Calculated properties

## substitutional gallium (Ga_Si) near the interface in an amorphous SiO$_{2}$-on-InGaZnO$_{4}$ stack, both layers amorphous, 4-coordinated site (all O) in amorphous SiO$_{2}$, 5.7 Å away from interface 1
HSE06 results
remark: one site in one model; this method missed its lab check
Fermi-contact term A$_{iso}$ for O-17, atom of highest spin density, q = 0: -45.7 MHz